Calculated properties

formula	space group	system	method	result
tetragonal CoGaGe	P4/nmm	(111)-oriented surface	RPBE	adsorption energy of C by RPBE 3.31 eV
cubic PdGa2	Fm-3m	(111)-oriented surface	RPBE	adsorption energy of C by RPBE 4.01 eV; adsorption energy of CH3 by RPBE 0.75 eV; adsorption energy of C less that of CH3 by RPBE 3.25 eV